The (Ge(Si)–N(Si)) defect complex in Si (net spin 0 μB at charge +1 and 1 μB at charge 0) was studied in DFT-HSE06 (remark: such energies were too low in their lab check), where its vertical transition energy for radiative electron capture, initial charge state +1 equals 0.39 eV, its vertical optical ionization energy, electron to the conduction band, initial charge state 0 equals 1.07 eV, its vertical optical emission energy, defect to valence band, charge 0 before capture equals 0.07 eV and its optical ionization energy (vertical) for hole detrapping from charge +1 equals 0.75 eV.

the reaction Ir(acac)(CO)2* + O* → Ir(CH3C(O)CHC(CH2)O)(CO)2* + OH* on Ir(100) (acac: acetylacetonate) was studied in optB88-vdW//rev-vdW-DF2 (remark: the same calculation in rev-vdW-DF2 missed its lab check; no saddle was found on the path), where its top of the proposed energy profile, referenced to the individually adsorbed reactants equals 0.76 eV.

AlH(CH₃)/Al-terminated RuAl(100) with an F precoverage of 13.0 nm⁻² (1.07 nm² cell) was studied in RPBE//rev-vdW-DF2 (remark: the same calculation in rev-vdW-DF2 missed its lab check on clean surfaces; a bond is so stretched that an adsorbate may be little more than its pieces; the layer rearranges into a higher form than its reference, and a lower one may exist; it binds differently on the clean surface), where its change in adsorbate binding energy from the clean surface (positive = weakened, negative = strengthened) equals -2.64 eV.

An ordered monolayer of the phosphonic acid C6H7O3P (R-PO(OH)2 → RPO3H* + ½ H2, R = phenyl) on theta-TaN(0001) terminated by Ta (3.36 molecules per nm², 1 per cell) was studied in r2SCAN+rVV10 on rev-vdW-DF2 geometries (remark: this kind of calculation missed its lab check; such changes were mostly too negative; a packing that reacted further is lower, so the layer may not last), where its coating-induced work function change equals -3.38 eV.

A Ga atom (neighbours O at 1.86, 1.86, 1.86 and 1.87 Å; nearest metal Ga at 2.86 Å; 2.34 Å from the defect) at an O vacancy (charge +2; the missing O was bonded to 1 In and 3 Ga; nearest metals Ga at 2.1 Å, Ga at 2.2 Å, Ga at 2.3 Å, In at 2.5 Å and Ga at 3.1 Å) in amorphous mixed oxide of indium, gallium and zinc in the atomic proportions 1:4:1 was studied in DFT-r2SCAN (remark: such values missed their lab check; a learned potential made the glass; includes a lasting rearrangement of the glass), where its gallium-71 quadrupolar coupling C_Q equals 16.4 MHz and its EFG asymmetry parameter η equals 0.25.

Within DFT-PBEsol, an ordered substitutional alloy with V occupying 1/16 of the Mo sites in Mo in Im3̄m (neutral Mo15V cell of symmetry Pm-3m, in tension along [100], other stresses relaxed) (remark: not checked against measurements; earlier instabilities weren't tested) is found to have a tensile σ_ideal (first true-stress peak) of 29.9 GPa and an ε_eng at peak tensile stress of 12.5 %.

An ordered substitutional alloy with Zn occupying 1/16 of the Ge sites in Ge in Fd3̄m (neutral Ge15Zn cell of symmetry F-43m) was studied in DFT-r2SCAN (remark: good to about 1 Å³), where its solute-induced change in volume ΔV per atom of zinc, referenced to the pure matrix equals -0.5 Å3.

The (F(O)–Zr(Al)) defect complex in α-Al₂O₃ in R3̄c (charge -1, spin 1/2, about C1 symmetry, nucleus: O with 4 Al at 1.88 to 1.98 Å, 3.3 Å from the atom with the most spin) was studied in DFT-HSE06, where its isotropic ¹⁷O hyperfine constant A_iso equals -39.6 MHz, its ¹⁷O anisotropic HFCC A_aniso (A∥ = A_iso + 2A_aniso) equals -5.03 MHz, its ¹⁷O quadrupole coupling constant equals 2.30 MHz, its EFG asymmetry parameter η equals 0.48, its net spin within the atom's Voronoi cell equals 0.056 electrons and its l = 0 projected spin population in the atom's PAW sphere equals 0.004 electrons.

Within PBEsol on HSE06 geometries, Mo(Ga) in β-Ga₂O₃ in C2/m (charge 0, spin 3/2, on the Ga site with 6 O at a mean 2.00 Å, about Cs symmetry, nucleus: Ga with 6 O at 1.93 to 2.09 Å, 3.12 Å from the atom with the most spin, mean of 2 alike) is found to have a CQ(⁶⁹Ga) of 11.5 MHz and a net spin within the atom's Voronoi cell of 0.011 electrons.

Within r2SCAN+rVV10, the band of the skeletal bend at CH bonded to two C and Hf (mixed with the bend of CH bonded to two C and Hf; skeletal bend at Hf bonded to six C and two O; the highest in wavenumber of 3 such; one mode per cell) at the reacting site after the step O-H* + Hf(MeCp)2Me(OMe) → O-Hf(MeCp)Me(OMe)* + MeCpH on (101) surface of α-cristobalite SiO₂ with 4.9 Q³ silanols/nm² (1.6 nm² cell) (remark: not checked against measurements; the product may have lower forms) is found to have an IIR per cell (E ⊥ surface) of 0.6 km/mol.

A Zn atom (bonded to 4 O; 3.02 Å from the defect) at an O vacancy holding one H (charge +1; as H on metal; the missing O was bonded to 3 Ga; nearest metals Ga at 1.8 Å, Ga at 1.9 Å, Ga at 2.5 Å, Zn at 3.4 Å and Zn at 3.6 Å) in amorphous gallium zinc oxide with an atomic Ga:Zn ratio of 1:2 was studied in HSE06 on r2SCAN geometries (remark: such values missed their lab check; a learned potential made the glass; includes a lasting rearrangement of the glass), where its ⁶⁷Zn NMR quadrupolar coupling parameter C_Q equals 11.7 MHz.

Within LAK on r2SCAN geometries, an In atom (neighbours O at 2.04, 2.07, 2.12, 2.14 and 2.20 Å; nearest metal Ga at 3.15 Å; 3.76 Å from the defect) at an O vacancy holding one H (charge 0; as H on metal; the missing O was bonded to 1 In, 2 Ga and 1 Zn; nearest metals Ga at 1.8 Å, Zn at 2.1 Å, In at 2.3 Å, Ga at 2.4 Å and In at 3.3 Å) in InGaZnO₄ in the amorphous state (remark: not checked against measurements; a learned potential made the glass; it may ionize in a larger cell; the isotropic part lacks core polarization; this form is never the stable one in HSE06) is found to have an isotropic hyperfine interaction with the indium-115 nucleus of 99.0 MHz, a principal value of A(¹¹⁵In) with the smallest magnitude of 96.0 MHz, a second-strongest principal hyperfine coupling to the indium-115 nucleus of 97.0 MHz and a largest-magnitude principal value of the ¹¹⁵In hyperfine tensor of 104 MHz.

Within DD-RSH-CAM, Ir(Zn) in ordered Mg₀.₂₅Zn₀.₇₅Se in P4̄3m (an ordered alloy) is found to have a distance between Ir and its nearest neighbor Se in the +2 charge state of 2.37 Å, an off-centre displacement of the Ir atom at charge +2 of 0.03 Å, a distance between Ir and its nearest neighbor Se in the +1 charge state of 2.42 Å, an off-centre displacement of the Ir atom at charge +1 of 0.01 Å, a distance between Ir and its nearest neighbor Se in the 0 charge state of 2.48 Å and an off-centre displacement of the Ir atom at charge 0 of 0.00 Å.

Within optB88-vdW on rev-vdW-DF2 geometries, an ordered monolayer of the aminosilane C10H17NSi (O-H* + R-SiMe2(NMe2) → O-SiMe2R* + HNMe2, R = phenyl) on hydroxylated monoclinic-phase HfO₂ (1̄11) bearing 2.3/nm² terminal OH and 2.3/nm² bridging OH (2.29 molecules per nm², 1 per cell) (remark: this kind of calculation missed its lab check; such changes were mostly too negative) is found to have a work function change upon coating (vacuum level shift, no band bending) of -0.18 eV.

Within ωB97M-V/C-PCM//B3LYP-D4, HCl-induced indium–oxygen bond cleavage in [In(OH)₃–OSi(OH)₃]⁻ (a molecular model of indium silicate) in aqueous medium (3 further explicit waters, etchant at 1 mol/L, its parts already together, a path on which the metal first binds the new group) (remark: this method missed its lab check; the metal has fewer neighbors than in many solids, so may react far more easily than its film; the metal may hold too few waters; ωB97M-V's barriers on metals are below measured ones; forms with a further bridge, which can be much lower, were left out) is found to have an activation free energy at 25 °C (largest rise from the reactants or any earlier minimum) of 25.4 kJ/mol and a log10 of the Eyring rate constant per bond (s⁻¹) at 25 °C and 1 M preassociated etchant of 8.3.

Within r2SCAN+rVV10, a gain peak (mostly the antisymmetric C-H stretch of CH3 bonded to N; the lower in wavenumber of 2 such) in the infrared difference spectrum (after less before, reacting groups only, field normal to the surface, 20 cm-1 line width) of the step SiMe3* → SiMe2* + Me* (earlier: SiMe3(NMe2) dissociates at its bond to NMe2) on pristine Al(111) (1.1 nm² cell) (remark: such values missed their lab check in r2SCAN+rVV10; the product may have lower forms) is found to have an ω_harm of 3032 cm-1.

Within DFT-r2SCAN, an O atom (bonded to 3 Ga; 2.95 Å from the defect) at an O vacancy (charge 0; the missing O was bonded to 2 Ga and 1 Zn; nearest metals Ga at 1.2 Å, Ga at 1.6 Å, Zn at 2.5 Å, Ga at 3.1 Å and Ga at 3.3 Å) in amorphous gallium zinc oxide with an atomic Ga:Zn ratio of 5:1 (remark: such values missed their lab check; a learned potential made the glass) is found to have a ¹⁷O quadrupole coupling constant (C_Q) of 5.38 MHz and an EFG asymmetry parameter η of 0.33.

An O atom (in C2H3O2; bonded to C, and to Al of the surface) of reacted acetic acid (split into C2H3O2 (on Al) and H (on O)) on AlN(0001), with OH on three in four of the top Al atoms and H2O on the rest (coverage 1.00 per nm²) was studied in r2SCAN on r2SCAN+rVV10 geometries (remark: the slab has an unscreened polarization field; the surface is metastable, as it has a lower form; other products may be lower), where its Bader charge on O in the ground state equals -1.40 e, its net Bader charge of the core-ionized oxygen atom, core-hole charge included equals -0.80 e and its extra electrons in the adsorbate's Bader volumes with the core hole relative to the ground state (overestimate of charge transfer) equals 0.15.

Within a mean-field microkinetic model on RPBE//rev-vdW-DF2 (worse than guessing on published processes), thermal ALD of CoAl on Al/Co-terminated CoAl(110) from CoCp2, then Al(CH3)3, then H2 (doses: 10 Pa for 2 s then 100 Pa for 10 s then 100 Pa for 10 s, with 5 s purges) (remark: this model missed its lab check; the model has no sink for the precursor's carbon, so any that stays limits growth; no growth of CoAl, with solid C favoured; that may be false, as this functional puts deposition too far uphill) is found to have a net growth per cycle (GPC) of Al at 300 °C of 0.73 atoms/nm² and a net growth per cycle (GPC) of Co at 300 °C of 0.0056 atoms/nm².

Within DFT-HSE06, Si-site La near the boundary between SiO₂ and polar-face 4H-SiC (0.9 Å into the 4H-SiC from interface 2, the C face, (000-1), of 4H-SiC against SiO2, at a site bonded to 4 C) (remark: one site in one model) is found to have a spin-only total magnetic moment of the supercell, charge state 0 of 1 Bohr magnetons, a nearest-neighbour distance of the La atom (La–C), q = 0 of 2.334 Å, an intrinsic atomic orbital (IAO) partial charge of La in charge state 0 of 0.71 e and a maximum Hirshfeld spin moment on a single atom (C), charge state 0 of 0.43 Bohr magnetons.

gaseous SeI (name: selenium monoiodide) was studied in binary-encounter-Bethe (BEB) theory on G0W0 levels//ωB97X-D3(BJ) (remark: not checked against measurements), where its total electron-impact ionization cross section Q_ion(10 eV) equals 0.334 Å², its total electron-impact ionization cross section Q_ion(12 eV) equals 1.27 Å², its total electron-impact ionization cross section Q_ion(15 eV) equals 3.31 Å², its total electron-impact ionization cross section Q_ion(20 eV) equals 5.85 Å², its total electron-impact ionization cross section Q_ion(30 eV) equals 8.71 Å² and its total electron-impact ionization cross section Q_ion(50 eV) equals 10.1 Å².

Within RPBE ΔSCF on r2SCAN+rVV10 geometries, a C atom (in C5O5W; bonded to O and W; one of 3 alike) of the adsorbed product of the step W(CO)6 → W(CO)5* + CO* on bare Cu(111) surface (coverage 1.14 per nm²) (remark: its lab check passed, but had no case like this; the product may have lower forms) is found to have a C 1s binding energy (referenced to the Fermi level, calibrated to one measured line) of 285.84 eV.

Within CCSD(T)//ωB97X-D3(BJ), the gas-phase dissociative electron attachment e⁻ + AlH2(NiPr2) → AlH2 + NiPr2⁻ (remark: not checked against measurements) is found to have a minimum energy thermochemically required for the reaction at 0 K of 3.22 eV.

Within r2SCAN-D4//ωB97X-D3(BJ), the gas-phase dissociative electron attachment e⁻ + Pt(OH)(Me-amd) → Pt(Me-amd)⁻ (rearranged) + OH (Me-amd: N,N'-dimethylacetamidinato) (remark: not checked against measurements) is found to have a minimum energy thermochemically required for the reaction at 0 K of 2.42 eV.